Calculated properties

O12 Sr3 Ta4 in Im-3, No. 204
functional: r²SCAN
computed bandgap energy: 0.0 eV

Ga5 Ti2 in Cmcm, No. 63
functional: r²SCAN
bulk elastic modulus: 111 GPa

HfTi3TaN4 in Cm
functional: r²SCAN
volumetric mass density: 9.26 g/cc
decomposition energy ΔEd (compound minus competing phases): 73 meV/atom
atomization energy per atom: 6.94 eV per atom
DOS at EF: 0.38 per eV per atom

Cu1 In1 in Pnma, No. 62
functional: r²SCAN
magnetic moment: 0.0 μ_B/atom